HSE06 gives LaAu2GeSi (space group No. 107) an elastic constant C33 of 171.4 GPa, an elastic constant C44 of 66.51 GPa, a Poisson's ratio (Hill average) of 0.289, a longitudinal speed of sound in a polycrystal of 4.133 km/s, a transverse speed of sound in a polycrystal of 2.250 km/s and an elastic Debye temperature of 274.7 K.